Within r²SCAN+rVV10, the reaction Hf(NMe2)4 → C8H23HfN4* + H* (by C-H scission; Hf(NMe2)4 = tetrakis(dimethylamido)hafnium) at a full inhibitor layer of ethanethiol (bound by EtSH → C2H5S* + ½ H2; 6.1 per nm²) on bare (110) face of tungsten (1.48 nm² periodic slab model) (remark: the inhibitors move aside, over an unknown barrier) is found to have a d(C–H) of the reacting pair at the TS of 1.92 angstrom, a d(H–W) of the reacting pair at the TS of 2.07 angstrom and a d(C–W) of the reacting pair at the TS of 3.01 angstrom.
wurtzite GaN doped with 8.33% B on the cation sites (biaxially strained (-1%) (0001) film, single Ga44B4N48 SQS, coherent polarization reversal through the layered hexagonal phase) was studied in GGA-PBEsol (remark: not checked against measurements), where its switching barrier Eb equals 504.0 meV per formula unit and its energy difference between the reversed and initial states at fixed dopant positions equals -0.1 meV per formula unit.
Within r²SCAN-D4//PBE0-D3(BJ), the gas-phase reaction GaH3 → GaH + H2 (remark: not checked against measurements) is found to have a HTS − H_reactants at 298 K, single step of 217.4 kJ mol⁻¹.
Within RPBE on rescaled r²SCAN geometries, a free-standing 0.48 nm diameter [001] nanowire of Ni2Si (space group Pnma) (12 atoms per repeat, as Ni8Si4, 300 K, current along the wire) (remark: not checked against measurements; functionals differ widely on its moments; its moments gain little, and may vanish with more k-points) is found to have a ballistic conductance of 2.18 G₀, a ballistic Landauer conductance per cross-sectional area G/A of 0.890 ×10¹⁵ S/m², a per-area ballistic conductance ratio (G/A)/(G/A)_bulk of 1.51, a (σ/τ)/(σ/τ)_bulk at equal constant τ of 1.19 and a fraction of the ballistic conductance carried by the more conductive spin channel of 51 %.
Within r²SCAN ΔSCF on r²SCAN+rVV10 geometries, an O atom (in C13H17HfO4; bonded to C and O; one of 2 alike) of the adsorbed product of the step O-Hf(MeCp)2(OMe)* + O3 → O-Hf(MeCp)(OMe)(MeCpO3)* (earlier: Hf(MeCp)2Me(OMe) binds at O-H and loses Me as CH4) on (101)-oriented α-cristobalite SiO2 with a single-silanol surface concentration of 4.9 × 10¹⁴ cm⁻² (adsorbed at a surface density of 0.61 × 10¹⁴ per cm²) (remark: its lab check passed, but had no case like this; the product may have lower forms; less sure, as electrons probably drifted into a level that the hole pulls down) is found to have a binding energy Eb of the oxygen 1s level with respect to the vacuum level of the surface without adsorbates (calibrated to one measured line) of 538.97 eV, an O 1s CLS relative to the substrate component of 0.99 eV and a final-state relaxation term in BE(O 1s) − BE(substrate O 1s) of -0.71 eV.
An O atom (bonded to 1 In and 2 Zn at 1.89 to 2.13 Å) in amorphous In-Ga-Zn oxide (In:Ga:Zn = 4:2:3) (defect-free, quenched sample 3) was studied in HSE06 on r²SCAN geometries (remark: such values missed their lab check; a learned potential made the glass), where its ¹⁷O NMR quadrupolar coupling parameter C_Q equals 5.66 MHz.
OSiO(ads) on Si-terminated WSi2(112), tetragonal phase was studied in r²SCAN+rVV10//rev-vdW-DF2 (remark: the same calculation in rev-vdW-DF2 missed its lab check; the surface itself rearranges), where its formation energy taking H2O(g), SiH4(g) and H2(g) as reference states equals -2.91 eV.
Within r²SCAN+rVV10, P42/nmc Hf0.5Zr0.5O2 containing 12.5 cation% W and compensating cation vacancies on 6.25% of the cation sites (zero pressure, one Zr14Hf12W4O64 SQS) (remark: not checked against measurements; the tetragonal cell is distorted, and is tetragonal only on average) is found to have a BH of 168 GPa and a G_VRH of 64 GPa.
A Si atom (in Cl3Si; bonded to 3 Cl, and to N of the surface) of the adsorbed product of the step N-H* + SiCl4 → N-SiCl3* + HCl on (0001) face of beta-Si3N4 bearing 6.0 NH2 and 6.0 NH species per square nanometre (adsorbed at a surface density of 0.67 × 10¹⁴ per cm²) was studied in r²SCAN+rVV10 (remark: the product may have lower forms), where its length of the Si–Cl bond equals 2.05 angstrom, its Si–N bond length to the surface equals 1.66 angstrom and its Δz above the uppermost heavy atom of the adsorbate-free surface equals 1.6 angstrom.
Within r²SCAN-D4//ωB97X-D3(BJ), an intermediate of the gas-phase silylation Rh(C2H4)2(acac) + SiH4 → Rh(C2H4)2(SiH3) + Hacac (singlet, whose only reacting bonds are the old Rh-O and the new Rh-Si; Hacac: acetylacetone (enol), acac: acetylacetonate) (remark: not checked against measurements) is found to have a ΔH(298 K) relative to separated reactants of -8.0 kJ mol⁻¹.
the gas-phase dissociation S(OH)2 → S(OH) + OH was studied in B2GP-PLYP-D3(BJ)//ωB97X-D3(BJ) (remark: not checked against measurements), where its D_0 equals 3.03 eV.
Within PBEsol ΔSCF on r²SCAN+rVV10 geometries, a surface O atom (bonded to H, O and Zr; donating an H bond to F; 0.2 Å above the adsorbate-free surface's top heavy atom) beside reacted F2 (split into 2 × F (on Zr)) on OH-terminated m-ZrO2(-111) (4.5 bridging OH nm⁻²) (adsorbed at a surface density of 0.75 × 10¹⁴ per cm²) (remark: its lab check passed, but had no case like this; other products may be lower; less sure, as electrons probably drifted into a level that the hole pulls down) is found to have a binding energy Eb of the oxygen 1s level with respect to the vacuum level of the surface without adsorbates (calibrated to one measured line) of 538.53 eV and an O 1s CLS relative to the substrate component of 3.70 eV.
Within r²SCAN+rVV10, AlMe3 adsorbed on fluorinated bixbyite In2O3(111), with 10.1 F per nm² (not dissociated, surface concentration 0.56E14 cm-2) (remark: partly dissociated, with a bond stretched by over 18%; one of several forms of this termination; at best metastable, as a reacted form is lower in r2SCAN+rVV10) is found to have a net atoms-in-molecules (Bader) charge on the adsorbate of 0.47 e and an E_vac(after adsorption) − E_vac(before adsorption) of -0.48 eV.
An In atom (with a share of the trapped electrons; neighbours O at 2.15 and 2.28 Å; nearest metal In at 3.42 Å; 3.87 Å from the defect) at an O vacancy holding one H (charge -1; as H on metal; the missing O was bonded to 1 Ga and 2 Zn; nearest metals Ga at 1.8 Å, Zn at 2.3 Å, Zn at 2.7 Å, In at 3.1 Å and Ga at 3.8 Å) in low-density a-InGaZnO4 model with ρ = 4.75 g·cm⁻³ was studied in r²SCAN ΔSCF (remark: not checked against measurements; a learned potential made the glass; metals trap two of the electrons, and in HSE06 such forms are almost never as stable as charge +1; without the cell's charged background, about 0.2 eV higher per unit of positive charge), where its In 3d core-level binding energy shift relative to the In average in the defect-free film equals -0.33 eV.
the N_O defect in a-Ga-Zn-O (Ga/Zn = 1/1) (site: O, original bonds: O–Ga 1.88 Å, O–Ga 1.88 Å, O–Ga 1.97 Å) was studied in HSE (remark: a learned potential made the glass; not checked against measurements, and a related check on crystals missed; the RPA puts such levels lower in energy; one site in one model), where its trap depth Ec − Et (+/-) equals 1.56 eV.
Tetrakis(dimethylamido)hafnium adsorbed on a full inhibitor layer of trimethoxy(propyl)silane (bound by Si(nPr)(OMe)3 → SiC6H15O3* + ½ H2; 1.9 per nm²), less one molecule per cell, on bare Ru(0001) (1.57 nm² cell) was studied in r²SCAN+rVV10, where its closest N···Ru contact, N of the molecule to Ru of the surface equals 2.20 angstrom, its closest Hf···Ru contact, Hf of the molecule to Ru of the surface equals 2.94 angstrom, its vertical position of the precursor's Hf atom relative to the topmost non-hydrogen atom of the unperturbed layer, positive above equals -2.5 angstrom and its adsorbate net charge from Bader analysis equals -0.01 e.